Compound	Symmetry	Method	Result
SrPdF6	R-3m	HISS	computed lowest direct bandgap 5.557 eV
orthorhombic Ta5Nb4	#69	HSE06	computed energy band gap 0.00 eV